Computed values

Task: estimate the r2SCAN result for rock salt Zn0.67Mg0.33O with Se on 2.08% of the anion sites (zero stress, one Zn32Mg16O47Se special quasirandom structure (SQS)) (remark: the same calculation in r2SCAN+rVV10 missed its lab check).
Answer: energy relative to the wurtzite phase 102.0 meV per formula unit

Q: What does LDA give for rock salt ZnO with Ge on 4.17% of the cation sites and compensating vacancies on 4.17% of the cation sites (stress-free, one quasi-random Zn44Ge2O48 cell) (remark: the same calculation in r2SCAN+rVV10 missed its lab check)?
A: The energy relative to the wurtzite phase is 139.9 meV per formula unit.

Q: What does PBEsol give for Mg+Ti co-substituted Al0.75Sc0.25N in the zinc blende structure (cation site fractions: Mg 8.33%, Ti 8.33%) (zero stress, one Al28Sc12Ti4Mg4N48 special quasirandom structure (SQS)) (remark: not checked against measurements)?
A: The energy relative to the wurtzite phase is 107.7 meV per formula unit.

Task: estimate the HSE06 on r²SCAN+rVV10 geometries result for zinc-blende-type ZnS alloyed with Ca at a cation fraction of 4.17% (zero stress, one Zn46Ca2S48 special quasirandom structure (SQS)) (remark: not checked against measurements).
Answer: energy relative to the wurtzite phase -0.8 meV per formula unit

Task: estimate the HSE06 on r²SCAN+rVV10 geometries result for Se-substituted zinc blende Zn0.67Mg0.33O (8.33% of anion sites) (zero stress, one Zn32Mg16O44Se4 special quasirandom structure (SQS)) (remark: not checked against measurements).
Answer: energy relative to the wurtzite phase 30.4 meV per formula unit

Q: What does PBEsol give for Li+P co-substituted AlN in the zinc blende structure (cation site fractions: Li 8.33%, P 8.33%) (zero stress, one Al40Li4P4N48 special quasirandom structure (SQS)) (remark: not checked against measurements)?
A: The energy relative to the wurtzite phase is -35.3 meV per formula unit.

Q: What does HSE06 on r²SCAN+rVV10 geometries give for cubic rocksalt (B1) AlN with boron and lanthanum substituting 4.17% and 4.17% of the cations, respectively (zero stress, one Al44B2La2N48 special quasirandom structure (SQS)) (remark: the same calculation in r2SCAN+rVV10 missed its lab check)?
A: The energy relative to the wurtzite phase is 410.6 meV per formula unit.

Q: What does LDA give for planar-constrained hexagonal h-Zn0.67Mg0.33O doped with Sn on 4.17% of cation sites and charge-balanced by 4.17% cation vacancies (zero stress, one Zn28Mg16Sn2O48 special quasirandom structure (SQS)) (remark: not checked against measurements)?
A: The energy relative to the wurtzite phase is 15.4 meV per formula unit.